DFT results

Fe8Co3Pd5 [Pm-3m] / r2SCAN / formation energy: 0.0 eV per atom
beryllium fluoride [I-4m2] / PBE / formation energy: -3.2 eV per atom; vs measured: BeF2 (quartz type, P3121): formation enthalpy = -1026.8 kJ/mol, or -3.5474 eV/atom (298 K)
CaLu2O4 [Fd-3m] / r2SCANh / formation energy: -3.7 eV per atom
copper(I) bromide [R3m] / PBE+D3 / formation energy: -0.1 eV per atom; vs measured: CuBr (sphalerite, F-43m): formation enthalpy = -104.6 kJ/mol
MgHfPt2Bi2 [I-42d] / r2SCAN / formation energy: -0.7 eV per atom
NbPtSn [F-43m] / PBE / formation energy: -0.3 eV per atom
palmierite (potassium lead sulfate) / HSE06 / formation energy: -1.7 eV per atom
NaMnBr3 [R-3] / r2SCAN+U / formation energy: -1.5 eV per atom
TiFe2NiSi3 [C2/m] / r2SCAN / formation energy: -0.3 eV per atom
BeSiF6 [Imm2] / HSE06 / formation energy: -3.2 eV per atom
K2V3O5 [Cm] / r2SCAN+U / formation energy: -2.2 eV per atom
rhodium dihydride [Pnnm] / r2SCAN / formation energy: 0.0 eV per atom